Computed values

1. amorphous In-Ga-Zn oxide (In:Ga:Zn = 4:2:3), nearest metal to an H on metal at an O vacancy holding two H (charge +2): LAK ΔSCF on r²SCAN geometries (remark: not checked against measurements; a learned potential made the glass; without the cell's charged background, about 0.2 eV higher per unit of positive charge) In 3d core-level shift (CLS) averaged over 4 In sites and referenced to the mean In binding energy in the defect-free film 0.14 eV, minimum In 3d core-level shift (CLS) across 4 In sites, referenced to the mean In binding energy in the defect-free film -0.16 eV, shift in In 3d core-electron binding energy (ΔCEBE) from the In average of the film without defects, maximum of 4 indium sites 0.41 eV
2. MoSF4⁻(g) → MoSF3⁻(g) + F(g): ωB97M-V//ωB97X-D3(BJ) (remark: not checked against measurements) 0 K dissociation energy 4.93 eV
3. W(001)/Hf0.5Zr0.5O2 (orthorhombic)/W(001) + 6.0 O/nm², Hf atom (bonded to 7 O at 2.09 to 2.27 Å; 2.3 Å from the defect's centre; 2.8 Å into the orthorhombic Hf0.5Zr0.5O2 from the electrode's outer plane that the polarization points away from) at an O vacancy (3.9 Å into the orthorhombic Hf0.5Zr0.5O2 from the electrode's outer plane that the polarization points away from) in a stack: LAK ΔSCF on r²SCAN geometries (remark: atoms' shifts narrowly missed their lab check; one small model of the interface; the stack has a lower, rebuilt form; includes a wider rearrangement of the stack; a final state screened by an electron from the metal, up to 1 eV under the poorly screened one; the shift's zero is unsure by a few tenths of an eV; the frozen core made Hf's shifts 21% too large in test molecules) core-level Hf 4f binding-energy shift (relative to the mean line 3 to 5.5 Å from the metal in the orthorhombic Hf0.5Zr0.5O2 without the defect) -0.13 eV
4. C2H6* dissociation to 2 CH3* on the Al/Ni termination of NiAl(110): rev-vdW-DF2 (remark: this method missed its lab check; the surface itself rearranges) transition-state energy relative to the adsorbed reactant 2.85 eV, Ea,app (from the gas-phase reactant) 2.66 eV
5. lone Rh adatom on Rh(111) capped with one pseudomorphic Ir monolayer: PBEsol (remark: not checked against measurements; the added element's arrangement is assumed) minimum activation energy for surface diffusion by hopping 0.236 eV
6. a-In-Zn-O (cation ratio In:Zn = 1:5), O atom (bonded to 2 In and 2 Zn; 2.83 Å from the defect) at interstitial H (charge +1; as a hydroxyl; nearest metals Zn at 2.4 Å, Zn at 2.5 Å, Zn at 2.6 Å, Zn at 2.6 Å and Zn at 2.7 Å): LAK on r²SCAN geometries (remark: such values missed their lab check; a learned potential made the glass; includes a lasting rearrangement of the glass) NQCC C_Q for ¹⁷O 3.57 MHz
7. O adsorbed on Si-terminated IrSi(011), axes b < a < c, the most weakly bound atom of an adsorbed layer of 5.1 O atoms/nm² (4 per cell), with the others left on the surface, most stable site: rev-vdW-DF2 (remark: the layer reconstructs the surface, and other reconstructions may be lower; metastable, as a structure with a displaced host atom lies lower) maximum host-atom displacement induced by all O atoms in the cell 1.80 Å, O-induced host strain energy (supercell total for all O atoms) 3.02 eV
8. gaseous MoH(CH2CHCH2)CpI(CO): ωB97X-D3(BJ) permanent electric dipole moment (μ) 6.07 D
9. beta-Si3N4 in P63/m, Pb on Si's site, charge -2: r2SCAN (remark: such values missed their lab check) initial-state shift in Si 2p core-electron binding energy (ΔCEBE) from its perfect-crystal value, for a single atom 3.7 Å from the defect center -1.86 eV, initial-state shift in Si 2p core-electron binding energy (ΔCEBE) from its perfect-crystal value, for a single atom 3.9 Å from the defect center -1.88 eV
10. the aqueous cleavage of the Ga-P bond of Ga(OH)2(H2O)-PH2 (a cluster model of GaP) by OH⁻, 3 further explicit waters, etchant at 1 mol/L, hydrolysis: ωB97M-V/SMD//B3LYP-D4 (remark: this method missed its lab check; the metal has fewer neighbors than in many solids, so may react far more easily than its film; the metal may hold too few waters; ωB97M-V's barriers on metals are below measured ones) contribution of the gas-phase electronic energy to Δ‡G at T = 25 °C 94.8 kJ mol⁻¹, implicit solvation contribution to the free energy barrier at 25 °C 1.7 kJ mol⁻¹, zero-point energy contribution to the Gibbs free energy of activation at 25 °C -6.4 kJ mol⁻¹, thermal enthalpy component of the free energy barrier at 25 °C -0.3 kJ mol⁻¹, entropy correction (-TΔS) to the Gibbs activation energy at 25 °C -0.7 kJ mol⁻¹
11. clean Cu(111) surface, Ga atom (bonded to C, and to 3 Cu of the surface) of intact adsorbed GaMe, coverage = 1.14/nm2: r²SCAN ΔSCF on r²SCAN+rVV10 geometries (remark: its lab check passed, but had no case like this; its calibration, in a metal, may not carry over) Ga 2p3/2 XPS peak position on a Fermi-referenced binding-energy scale calibrated with one measured line 1116.54 eV
12. α-cristobalite SiO2(101) with 4.9 single Si-OH groups per nm², reaction In-O-H* + Hf(NMe2)4 → In-O-Hf(NMe2)3* + HNMe2 (next cycle's ligand exchange; following O-H* + InMe3 → O-InMe2* + CH4 and then O-InMe2* + H2O → O-InMe(OH)* + CH4 and then O-InMe(OH)* + H2O → O-In(OH)2* + CH4; the grafted In is bonded to one O and one OH of the surface), A = 1.63 nm² per surface cell: r²SCAN+rVV10 net charge of the reacting O atom from Bader analysis of the transition state -1.30 e, net charge of the reacting H atom from Bader analysis of the transition state 0.57 e, net charge of the reacting Hf atom from Bader analysis of the transition state 2.46 e, net charge of the reacting N atom from Bader analysis of the transition state -1.26 e
13. the gas-phase dissociative ionization e⁻ + BMe(OH) → B(OH) + CH3⁺ + 2 e⁻: PBE0-D3(BJ)//ωB97X-D3(BJ) (remark: not checked against measurements) thermodynamic threshold (T = 0 K) 12.61 eV
14. the gas-phase ion-pair formation e⁻ + RuCl2Br2 → RuClBr2⁺ + Cl⁻ + e⁻: r²SCAN-D4//ωB97X-D3(BJ) (remark: not checked against measurements; a ground state's spin is unsure) thermodynamic threshold (T = 0 K) 8.02 eV
15. ZnO, chromium incorporated on the zinc sublattice (CrZn), optimal growth conditions for doping, Cr at -1.46 eV and Zn at 0 eV on a chemical-potential scale where the pure elements are 0: r²SCAN with HSE06 band edges (remark: a lower state may be missing; an unsure finite-size correction; not checked against measurements) formation energy E_f of the defect with charge +4 for a Fermi level at the top of the valence band -1.75 eV
16. HfCp(NMe2)3 adsorbed on TiN(111), with a full layer of O in the places of the next N, and H on one O in three, coverage 0.62 per nm², reacted: HfC11H24N3 (with H from the surface, unbound): vdW-DF2 (remark: not checked against measurements; an idealized termination; other products may be lower) adsorption energy of the reacted state relative to the gas-phase molecule (negative if exothermic) -1.53 eV